Computed values

At the r2SCAN level, hexagonal Nb3Sb2S6 [P6_3/mcm] shows an interband ε2 (3 eV) of 12 and an interband ε2 (5 eV) of 11.